Simulation summary

Calculations on YFe2Al2B (space group P4/mmm) with r2SCAN yield a d(log moment)/d(log volume) of 2.15 and a bulk modulus of 107 GPa.
Calculations on Ni1 Sc3 Zn2 (space group Cmmm, no. 65) with r2SCAN yield a ΔE_f of -0.42 eV atom⁻¹.